Calculated properties

Within optB88-vdW, a neutral C interstitial defect in La₂Sb₂Y [P4/mbm, #127] (supercell size: 30 atoms) is found to have a density of states N(E) averaged over approximately E_F ± 0.4 eV of 0.805 states/eV per atom.
Within MS-B86bl, Cu₄Ge₂Si₂Y₃ [Cm, #8] (remark: doubtful: it includes the strain energy of another functional's geometry) is found to have an E_f of -0.66 eV per atom.
Within r²SCAN, a Hg substitutional on Ga in orthorhombic lanthanum gallate [Pnma, #62] (1/8 substitution) is found to have a net spin magnetic moment per cell of 1 μ_B and a largest local magnetic moment (spin contribution) of 0.234 μ_B.
Within DFT-LDA, AlO₃V [P2₁/m, #11] (remark: not the ground state; doubtful: it includes the strain energy of another functional's geometry) is found to have an E_f of -2.76 eV per atom.
Within HSE, a (100)-oriented tricobalt boride surface [Pnma, #62] (film thickness 12.7 Å) (remark: doubtful: the cells may be in different spin or electronic states, so their differences needn't come from the stated change) is found to have a density of states N(E) averaged over approximately E_F ± 0.2 eV of 0.132 states/eV per atom, a spin polarisation of the electronic states near the Fermi level of 37.37 % and a largest local magnetic moment (spin contribution) of 2.006 μ_B.
AlC₂TiV₃Zn [Cm, #8] was studied in HSE, where its density of states N(E) averaged over approximately E_F ± 0.4 eV equals 0.345 states/eV per atom.
Within DFT-LDA, ordered Sn₀.₅Ge₀.₅SSe [P222, #16] (remark: doubtful) is found to have an orientationally averaged effective hole mass (harmonic average) of 8.359 m0.
a (100)-oriented CaMnP₂Rh surface [I4̄m2, #119] (film thickness 5.9 Å) was studied in PBEsol+DMFT, where its computed E_g equals 0.00 eV.
A neutral Se vacancy (site 2 of 5) in CdZn5SSe5 [Cm] (36-atom cell) was studied in GGA-PBEsol, where its computed largest spacing between adjacent energy levels near the Fermi level equals 1.468 eV and its computed energy gap between occupied and unoccupied states equals 1.468 eV.
Nb₄Pt [Fmmm, #69] was studied in r²SCAN, where its cell parameter a equals 3.493 angstrom, its cell parameter along the b axis equals 4.359 angstrom, its unit-cell parameter c equals 22.83 angstrom, its calculated density equals 10.83 g/cm3, its mean nearest-neighbour distance equals 2.773 angstrom and its separation of the closest pair of atoms equals 2.759 angstrom.
Within r²SCAN, Al₄Au₃Ga₂La₃ [Cm, #8] is found to have a mean Ga–neighbor distance (10 nearest neighbors) of 2.978 angstrom and a mean Al–neighbor distance (10 nearest neighbors) of 2.965 angstrom.
Ba₂Cu₅LaS₆ [C2/m, #12] was studied in HSE, where its computed largest spacing between adjacent energy levels near the Fermi level equals 1.690 eV and its computed energy gap between occupied and unoccupied states equals 1.690 eV.
Bi₂SSr₄ [I4/mmm, #139] was studied in AM05, where its volume per atom equals 37.2 A^3/atom.
a (001)-oriented ordered Mg₀.₅Zn₀.₅S surface [Pnma, #62] (film thickness 13.7 Å) was studied in HSE, where its ionization potential (IP) equals 6.37 eV.
Within TPSSh, Sr2CaMgCl8 [Immm] (remark: doubtful: it includes the strain energy of another functional's geometry) is found to have an energy of mixing ΔE_mix (reference states: SrCaCl₄ and SrMgCl₄, both in space group Cmmm) of 1.904 meV atom⁻¹.
Within HISS, Fe₅Sn [P3̄m1, #164] is found to have a total magnetic moment per atom of 2.36 μB/atom.
Within r²SCAN, the neutral Al vacancy (next to 4 P) in Al₅GaP₃Sb₃ [Pmm2, #25] (24-atom cell, μ_i = μ_i(pure element)) is found to have a ΔE_f of 4.66 eV.
Within mBEEF, a (010)-oriented SiY₃ surface [Pnma, #62] (film thickness 13.6 Å) is found to have a density of states N(E) averaged over approximately E_F ± 0.2 eV of 1.031 states/eV per atom.
Within PET-OMat-S (machine-learned potential), AgCl₆CrTl₂ [C2/m, #12] is found to have a lowest q = 0 optical phonon frequency ν_opt (minus sign if imaginary) of 21.39 1/cm.
B₂MnMo₄Si [Fmmm, #69] was studied in GGA-PBEsol (remark: not the ground state), where its density of states N(E) averaged over approximately E_F ± 0.4 eV equals 0.639 states/eV per atom, its spin polarisation of the electronic states near the Fermi level equals 13.34 % and its largest local magnetic moment (spin contribution) equals 1.866 μ_B.
Within GGA-PBEsol, a (001)-oriented ordered In₀.₅GaAl₀.₅O₃ surface [C2/c, #15] (film thickness 10.4 Å) is found to have an ionization potential (IP) of 6.71 eV.
Within HSE, the (100) surface of NiAu5 [C2/m] (4.4 Å film) (remark: doubtful: the cell's symmetry or starting geometry may have kept it from a lower structure) is found to have a work function Φ of 5.05 eV.
The neutral In vacancy (site 3 of 4) in GaIn₄N₆Sc [Cm, #8] (supercell size: 36 atoms) was studied in HSE, where its net spin magnetic moment per cell equals 3 μ_B and its largest local magnetic moment (spin contribution) equals 0.726 μ_B.
Within PET-OMat-S (machine-learned potential), a (010)-oriented BaCuSe₃Y surface [P2₁/m, #11] (film thickness 4.1 Å) is found to have a γ_surf of 0.43 J m-2.
Within r²SCAN, a (110)-oriented MgZn₂Zr surface [P4/mmm, #123] (film thickness 6.5 Å) is found to have a density of states N(E) averaged over approximately E_F ± 0.2 eV of 0.718 states/eV per atom.
Within GGA-PBEsol, a Co substitutional on W in wolframite-type magnesium tungsten oxide (Co doping level: 12.5%) is found to have a computed energy gap between occupied and unoccupied states of 0.557 eV.
a (112̄0)-oriented Li₂NbSe₄V surface [P6̄m2, #187] (film thickness 5.1 Å) was studied in GGA-PBEsol, where its mean nearest-neighbour distance equals 2.467 angstrom, its film thickness (nucleus to nucleus) equals 3.916 angstrom and its separation of the closest pair of atoms equals 2.320 angstrom.
Within PET-OMat-S (machine-learned potential), a (010)-oriented C₆MoTi₅ surface [C2/m, #12] (film thickness 13.7 Å) is found to have a γ_surf of 3.17 J m-2.
Within rVV10, BrHSZr [R3m, #160] is found to have a volume per atom of 18.4 A^3/atom.
Within r2SCAN-L, a (110)-oriented AlMg₃Zn surface [C2/m, #12] (film thickness 16.7 Å) is found to have a computed E_g of 0.00 eV.
a (001)-oriented Ag₄Zn surface [C2/m, #12] (film thickness 9.0 Å) was studied in vdW-DF3-opt2, where its work function Φ equals 4.43 eV.
Rb2GeClIBr2 [Immm] was studied in PET-MAD-S 1.6 (machine-learned potential), where its highest Γ-point phonon frequency of the simulation cell equals 122.7 1/cm.